First-principles data

PBEsol predicts that the band of the O-H stretch of hydrogen-bonded OH bonded to Si (the lower in wavenumber of 2 such; one mode per cell) at the reacting site after the step Hf-O-H* + InMe3 → Hf-O-InMe2* + CH4 (earlier: HfCl4 binds at O-H and loses Cl as HCl, then H2O replaces the grafted group's Cl with OH, releasing HCl (three times)) on α-cristobalite SiO2(101) with 4.9 single silanols per nm² (1.6 nm² cell) (remark: the product may have lower forms) has a mean bond distance of the stretching bonds of 1.022 angstrom.